Computed values

| formula | case | method | remark | water coverage [H2O per nm²] |
|---|---|---|---|---|
| (1̄01) surface of m-phase (P21/c) ZrO₂ | with water at a chemical potential of -1.5 eV from a free molecule's energy at 0 K, lowest termination found | r2SCAN+rVV10 | not checked against measurements | 2.8 |